Simulation summary

[harmonic transition-state theory on rev-vdW-DF2] N2H4* decomposition to NH2NH* and H* on the (321) face of molybdenum carrying 1.8 acetylacetonate groups per square nanometer, 1.67 nm² cell, acac: acetylacetonate (remark: this method missed its lab check on clean surfaces' barriers; the layer has a lower arrangement that the search missed): log10 k_f(200 °C) in s⁻¹ = 9.0, log10 k_f(300 °C) in s⁻¹ = 9.6, log10 k_f(400 °C) in s⁻¹ = 10.1, base-10 logarithm of the per-site reverse rate constant in s⁻¹ at 300 °C and unit coverages = -2.2
[r²SCAN with a full core hole] InGaZnO4 (amorphous, quench rate = 3 K/ps), O atom (neighbours Ga at 1.81 Å (which has 4 O), In at 2.13 Å (6 O), In at 2.20 Å (5 O), In at 2.63 Å (5 O); 2.5 Å from the defect) at an O vacancy (charge 0; the missing O was bonded to 2 In and 1 Ga; nearest metals Ga at 1.5 Å, In at 1.8 Å, In at 2.4 Å, Zn at 3.2 Å and Zn at 3.2 Å), broadened by 1 eV, energy scale aligned to the experimental peak of ZnO (remark: not checked against measurements; a learned potential made the glass): O K-edge XAS peak cross-section (1st of 3 peaks) = 0.90 Mb, peak absorption cross section at the oxygen K edge (2nd peak out of 3) = 0.81 Mb, σ_peak (O K-edge XAS, peak 3 of 3) = 0.64 Mb
[r²SCAN molecular dynamics] initially clean Cu(110) with 2.8 N atoms added per nm², recoil ejection of N from the surface, 5.247 eV N recoil perpendicular to and away from the surface, site 0.02 Å below the outermost atom, 4 N–Cu surface bonds, cell area 0.72 nm², 0 K, one run: atomic-sphere magnetic moment of the N at t = 6.47 fs = 0.00 Bohr magnetons, atomic-sphere magnetic moment of the N at t = 13.75 fs = 0.65 Bohr magnetons, atomic-sphere magnetic moment of the N at t = 21.32 fs = 0.96 Bohr magnetons, atomic-sphere magnetic moment of the N at t = 34.54 fs = 1.62 Bohr magnetons, atomic-sphere magnetic moment of the N at t = 51.32 fs = 1.77 Bohr magnetons, atomic-sphere magnetic moment of the N at t = 76.58 fs = 1.86 Bohr magnetons
[PBEsol on HSE06 geometries] rock-salt MgO, vacancy–gallium complex (V_Mg–Ga_Mg), charge 0, spin 1/2, about Cs symmetry, nucleus: O with 6 Mg at 2.08 to 2.14 Å, 2.93 Å from the atom with the most spin (remark: HSE06, which gave the structure, may spread the hole too far): ¹⁷O A_iso = -1.70 MHz, uniaxial hyperfine constant b of the oxygen-17 nucleus (A∥ = a + 2b) = -7.02 MHz, eQV_zz/h at the ¹⁷O nucleus = -0.83 MHz, net unpaired spin inside the atomic Voronoi polyhedron = 0.044 electrons